tetragonal Ca₂Pt₂Pd₂P₃ (I4̄m2), (100) surface plane, 8.2 Å film; r2SCAN; average DOS within approximately ±0.2 eV of the Fermi level: 0.467 states/eV per atom
SrLaRh2N2 (P-4m2), O substituting for N, 1 in 8; MACE-MPA-0 (machine-learned potential); substitution energy E_sub: -2.54 eV
Ru2NiAl3 (P4/mmm), (101) surface, 8.4 Å film; WC; average DOS within approximately ±0.2 eV of the Fermi level: 0.651 states/eV per atom
LaYRuPd (F-43m), (110) surface, 4.9 Å film; vdW-DF3-opt1 (remark: doubtful: it includes the strain energy of another functional's geometry); surface energy per unit area: 1.06 J/m²
2H-copper aluminum oxide, substitutional manganese on the aluminum site (MnAl), 1 in 8; DD-r2SCANH (remark: doubtful: the run may have ended in a false, metastable or unconverged electronic or spin state); theoretical largest gap near E_F: 1.692 eV; theoretical electronic gap between occupied and empty levels: 1.692 eV
monoclinic Nb₃WS₈ (Cm), neutral missing sulfur atom (VS) (site 7 of 8), 36-atom cell, from the pure elements; r2SCAN+rVV10 (remark: doubtful: it includes the strain energy of another functional's geometry); formation energy E_f: 2.52 eV
tetragonal Sr₅Cu₂O₈ (I4/mmm), neutral missing strontium atom (VSr) (site 2 of 2), 45-atom cell; DD-RSH-CAM (remark: doubtful); theoretical largest gap near E_F: 1.376 eV
orthorhombic YMnGe (Pnma), neutral missing germanium atom (VGe), 24-atom cell, from the pure elements; r2SCAN; formation energy E_f: 3.45 eV
Mg2Zn4SSe5 (P3m1), neutral Mg vacancy (site 1 of 2), 48-atom cell, from the pure elements; MACE-MPA-0 (machine-learned potential); formation energy E_f: 3.94 eV
MoNiCu2 (P4mm), (110) surface, 9.1 Å film; PET-OMat-S (machine-learned potential); surface energy per unit area: 2.13 J/m²
tetragonal Sc₂MoMn (P4mm); PBEsol (remark: without LO-TO splitting); maximum zone-center phonon frequency (no LO-TO splitting): 264 cm-1
Zn2CdHgTe2Se2 (C2); HSE06; formation energy per atom: -0.59 eV/atom